DFT results

Q: What does HSE06 give for NbCd2LuO6 (No. 148)?
A: The calculated band gap is 4.3 eV.

Q: What does r2SCAN give for silver nickel oxide (No. 12)?
A: The formation enthalpy is -0.8 eV atom⁻¹.

Q: What does r2SCAN give for ScZnRbF6 (No. 51)?
A: The formation enthalpy is -3.4 eV atom⁻¹.

Task: estimate the PBE result for AlAsO3 (R-3).
Answer: magnetization M 0.0 μ_B/atom

Q: What does PBE give for MnBa4O5 (No. 59)?
A: The formation enthalpy is -2.3 eV atom⁻¹.

Q: What does r2SCAN give for NbTa2EuO6 (No. 71)?
A: The maximum local magnetic moment is 6.60 μ_B, the spontaneous magnetization is 0.65 T, the unsigned degree of spin polarisation at EF is 33 % and the E(lowest non-FM order) − E(FM) is 13 meV per magnetic atom.

Q: What does r2SCAN give for delafossite CoCuO2 (No. 166)?
A: The magnetization M is 0.0 μ_B/atom.

Task: estimate the r²SCAN+rVV10 result for TaCsS3 (No. 186).
Answer: mass per unit volume 4.96 g cm⁻³, decomposition energy ΔEd (compound minus competing phases) 13 meV/atom and cohesive energy Ec 5.03 eV atom⁻¹

Task: estimate the PBE result for InNaRb2Sb2 (No. 72).
Answer: formation enthalpy -0.5 eV atom⁻¹

Task: estimate the PBE result for Sn2Ca3Li (No. 26).
Answer: mass per unit volume 3.47 g cm⁻³, decomposition energy ΔEd (compound minus competing phases) 53 meV/atom, cohesive energy Ec 2.84 eV atom⁻¹ and total density of states (TDOS) at EF 0.75 per eV per atom

Task: estimate the r²SCAN+U result for InNiF6 (No. 5).
Answer: magnetization M 0.0 μ_B/atom

Q: What does HSE06 give for InCu3I6 (No. 162)?
A: The calculated min. direct gap is 1.50 eV.

Task: estimate the r2SCAN result for Os4RuCoRe2 (No. 38).
Answer: formation enthalpy 0.0 eV atom⁻¹

Task: estimate the r²SCAN+rVV10 result for TcTiI2Cl6 (No. 65).
Answer: magnetization M 0.0 μ_B/atom

Q: What does r2SCAN give for Mo2CuKO8 (No. 12)?
A: The calculated band gap is 1.0 eV.

Task: estimate the r2SCAN result for FeK2H7 (No. 44).
Answer: mass per unit volume 1.75 g cm⁻³, decomposition energy ΔEd (compound minus competing phases) 2 meV/atom and cohesive energy Ec 2.40 eV atom⁻¹

Q: What does r2SCAN give for Na2MgGe5 (P1)?
A: The magnetization M is 0.0 μ_B/atom.

Q: What does HSE06 give for ScZr2ICl6 (P312)?
A: The calculated band gap is 0.3 eV.

Q: What does HSEsol give for Li4AgI5 (I-4)?
A: The calculated min. direct gap is 4.50 eV, the mass per unit volume is 3.99 g cm⁻³ and the decomposition energy ΔEd (compound minus competing phases) is 1 meV/atom.

Q: What does r2SCAN give for CsCoCrCl6 (F-43m)?
A: The magnetization M is 0.7 μ_B/atom.

Q: What does PBE give for C49 TiSi2 (Cmcm)?
A: The mass per unit volume is 4.01 g cm⁻³, the decomposition energy ΔEd (compound minus competing phases) is -50 meV/atom, the cohesive energy Ec is 5.36 eV atom⁻¹ and the total density of states (TDOS) at EF is 0.26 per eV per atom.
In experiments on it, the density is 3.85 g/cm³ (C49, X-ray).

Task: estimate the r2SCAN result for Th2Si (No. 140).
Answer: mass per unit volume 9.99 g cm⁻³, cohesive energy Ec 6.07 eV atom⁻¹ and total density of states (TDOS) at EF 0.583 per eV per atom

Q: What does r²SCAN+rVV10 give for HoLiSiO4 (No. 62)?
A: The mass per unit volume is 5.37 g cm⁻³ and the decomposition energy ΔEd (compound minus competing phases) is 19 meV/atom.

Task: estimate the PBE result for Sr5I2O12 (P1).
Answer: mass per unit volume 4.84 g cm⁻³, decomposition energy ΔEd (compound minus competing phases) -167 meV/atom and cohesive energy Ec 4.36 eV atom⁻¹